First-principles data

β-Ca₂SiO₄
functional: r2SCAN+U, at the excited state's structure
depth of the Eu²⁺ 5d level below the conduction band minimum: 1.11 eV